{"compound": "Zn at the fcc Cu Σ9 (114)[1-10] symmetric tilt GB", "system": "solute coverage of one atom per 1.08 nm²", "method": "RPBE", "remark": "only its sign in r2SCAN was checked against measurements", "Rice-Wang change in work of separation per solute atom, solute left in its as-cleaved position (negative if embrittling) [eV]": -0.11}